Calculated properties

According to r2SCAN+DMFT at 600 K with no U on the anions, Nb$_2$V$_4$O$_9$ (P$\bar{3}$c1, trigonal) (double counting: following, bands: r2scan, kelvin: 600, wavelength: 633) has a solar absorptance α$_s$ of a 200 nm thick film (DMFT) of 71 %.